Computed values

hexagonal Mg(0001)/cubic SiGe(110) by r2SCAN+rVV10 -> shortest distance across the interface 2.65 Å, interfacial dipole -0.891 eV
cubic TaN(100)/orthorhombic CaSc2O4(001) by r2SCAN+rVV10 -> shortest distance across the interface 2.11 Å, interfacial dipole 0.767 eV